DFT results

compound & system & method & remark & result \\
\hline
α-cristobalite SiO2(101) with 4.9 single silanols per nm² & reaction O-SiMe2(NMe2)* + N2O → O-SiMe(NMe2)(OMe)* + N2 (oxidant's insertion; following O-H* + SiMe2(NMe2)2 → O-SiMe2(NMe2)* + HNMe2; the grafted Si is bonded to one O of the surface), 1.63 nm² cell & ωB97M-V//r2SCAN+rVV10 & not checked against measurements & activation barrier relative to the adsorbed state 2.78 eV; energy of the transition state above the separated reactants 2.50 eV; barrier for the back reaction of the adsorbed products 6.19 eV; energetic span of the reaction path, desorption included (largest rise from any state to a later one) 2.78 eV \\
otherwise clean Si(001)-2×1 & reaction PH* → P* + H* (decomposition of an adsorbed fragment; the group's H moves to a surface Si atom that is two bonds from its site) bridging the two atoms of one dimer (Si and Si), 2.36 nm² cell & HSE06-D3(BJ)//r2SCAN+rVV10 & r2SCAN+rVV10 missed its lab check on barriers; the path was followed in a higher electronic state & activation barrier 1.09 eV; reverse activation energy 0.97 eV \\